Calculated properties

Within HISS, the (11-20) surface plane of In4 N1 P3 (P3m1, no. 156) (4.0 Å thick) is found to have an ionisation energy of 6.24 eV. Within GGA-PBEsol, a neutral hafnium-site vacancy (VHf) (site 1 of 2) in C4 Hf2 Nb1 Si1 (Pmc2₁, no. 26) (32-atom host supercell) (remark: doubtful: the average over energy may be far from the value at the Fermi level itself, and can even change the other way) is found to have a D(E) averaged from about 0.4 eV below to about 0.4 eV above EF of 0.238 states/eV per atom. The (010) surface of Ir2Ni (Immm) (12.9 Å film) was studied in LDA (VWN) (remark: doubtful: it includes the strain energy of another functional's geometry), where its surface energy γ equals 3.27 J m⁻². NiSe (nickel(II) selenide) (P-3m1, no. 164) was studied in r²SCAN+rVV10, where its D(E) averaged from about 0.2 eV below to about 0.2 eV above EF equals 0.838 states/eV per atom and its Fermi velocity averaged over the Fermi surface equals 3.695 10⁵ m/s.